Computed values

formula	space group	system	method	remark	result
Pd3Cu3Sn2	Pmm2, No. 25	-	TASK	-	density of states within about 0.4 eV of the Fermi level 0.323 states/eV per atom
LaCeInGe2	Cmmm, No. 65	-	PBEsol+SOC	-	density of states within about 0.4 eV of the Fermi level 1.817 states/eV per atom; largest spin moment on one atom 0.561 μB; largest orbital moment on one atom, in size 0.712 μB; energy of mixing from La2InGe2 and Ce2InGe2 in the P4/mbm structure 6.220 meV/atom
strontium trisulfide (SrS3)	Aea2, No. 41	-	HSE	-	calculated smallest direct gap 2.129 eV
beta-SeO2	Pmc21	Ti substituting for Se (site 2 of 2), 1 in 8	rVV10	-	substitution energy -6.0 eV
Tl4InBr5(110)	I4/m, No. 87	7.3 Å film	r2SCAN+SOC	-	electron affinity 2.9 eV
Ti3GeN2	P63/mmc, No. 194	As(N) defect, 1 in 16	DFT-LDA	doubtful: it includes the strain energy of another functional's geometry	substitution energy 5.9 eV
Mg2Al3B10	P6/mmm, No. 191	Ga(Al) defect (site 1 of 2), 16.7% Ga	GGA-PBEsol	-	density of states within about 0.4 eV of the Fermi level 0.124 states/eV per atom
Nb2MoZn(110)	P4/mmm, No. 123	4.6 Å film	r²SCAN	-	calculated band gap 0.0 eV